ordered Hf0.5Zr0.5O2 (Cmmm, No. 65), +3% uniaxial strain along [100] by PBEsol -> min. optical phonon freq. at Γ (imag. as negative) 107.5 1/cm, average high-frequency dielectric constant 4.917, static refractive index n(0) averaged over directions 2.217
Mo3Ni2Si10 (I4/mmm, No. 139) by PET-OMat-S (machine-learned potential) -> min. optical phonon freq. at Γ (imag. as negative) 82.60 1/cm